We ran HSE06 hybrid DFT on the (100) surface of Zr2RuGe2 (space group P4/mbm) (9.7 Å film) and found that its computed band-gap energy is 0.00 eV.

When a (110)-oriented film of Au3Sn2Sb (film thickness ~13 Å, plane indexed on the ordered lattice, In replacing the outermost Sn atoms) is calculated with HSE06 hybrid DFT, the computed band-gap energy is 0.00 eV.

We ran DFT-LDA on the (010) surface of GaAl3N2P2 (space group Cm) (3.5 Å film) and found that its computed band-gap energy is 2.51 eV.

When tetragonal KGdTe4 (space group P4/nbm) is calculated with HSE06 hybrid DFT, the computed band-gap energy is 0.55 eV.

When tetragonal Ti3MoFe2 (space group P4/mmm) is calculated with PBEsol+DMFT, the computed band-gap energy is 0.00 eV.

We ran HSE06 hybrid DFT on trigonal Rb2LiRhBr6 (space group P-3m1) and found that its computed band-gap energy is 3.05 eV.

When hexagonal Fe3Al2Si (space group P6_3/mmc) is calculated with HISS, the computed band-gap energy is 0.00 eV.

We ran BLYP on a (11-20)-oriented film of Sr2BiI (film thickness ~10 Å, plane indexed on the ordered lattice) and found that its computed band-gap energy is 0.99 eV.

We ran HSEsol on a (110)-oriented film of La3CuO6 (film thickness ~10 Å, plane indexed on the ordered lattice) and found that its computed band-gap energy is 2.11 eV.

When hexagonal Cu3Sn (10-10) (space group P6_3/mmc) (9.5 Å thin film) is calculated with DFT (PBEsol), the computed band-gap energy is 0.00 eV. Experimentally, bulk Cu3Sn (phase not stated) has a band gap of 0 eV (a metal, no gap).

We ran HSE06 hybrid DFT on tetragonal Zr2AuAg (space group P4mm) and found that its computed band-gap energy is 0.00 eV.

When rhombohedral Sc4PdNi3 (space group R-3m) is calculated with DFT (PBEsol), the computed band-gap energy is 0.00 eV.

We ran HSE06 hybrid DFT on orthorhombic YSc4Hf (010) (space group Amm2) (9.8 Å thin film) and found that its computed band-gap energy is 0.00 eV.

When MnCu2Al Heusler alloy (110) (space group Fm-3m) (6.2 Å thin film) is calculated with HSE06 hybrid DFT, the computed band-gap energy is 0.00 eV. When bulk MnCu2Al (Heusler, Fm-3m) is measured, the band gap is 0 eV (metallic, no gap).

We ran HSE03 on orthorhombic Mg3SiGe (space group Pmc2_1) and found that its computed band-gap energy is 0.00 eV.

When a (001)-oriented film of La3Y2Au3 (film thickness ~11 Å, plane indexed on the ordered lattice, Gd replacing the outermost Y atoms) is calculated with HSE06 hybrid DFT, the computed band-gap energy is 0.00 eV.